isolated system of one neutral fluorine atom and one neutral mercury atom, lowest electronic state found, relative to the separate atoms
functional: scalar-relativistic LDA
remark: not checked against measurements
interatomic potential at 0.25 Å: 6945.5 eV
interatomic potential at 0.3 Å: 4465.2 eV
interatomic potential at 0.35 Å: 2998.8 eV
interatomic potential at 0.4 Å: 2095.4 eV
interatomic potential at 0.45 Å: 1504.8 eV
interatomic potential at 0.5 Å: 1098.2 eV

gas-phase reaction Os(CO)5 → Os(CO)4 + CO
functional: ωB97M(2)//PBE0-D3(BJ)
remark: this method missed its lab check
BDE_298: 178.8 kJ mol⁻¹

isolated system of one neutral chlorine atom and one neutral barium atom, lowest electronic state found, relative to the separate atoms
functional: scalar-relativistic r2SCAN
remark: not checked against measurements
interatomic potential at 2 Å: -0.526 eV
interatomic potential at 2.2 Å: -3.350 eV

gaseous GaMe(NHMe)⁻, singlet, anion of: methyl(methylamido)gallium
functional: ωB97X-D3(BJ)
Hirshfeld partial charge on gallium: -0.18 e
methyl ligand Hirshfeld charge q(Me): -0.40 e
Hirshfeld charge on the methylamido ligand: -0.42 e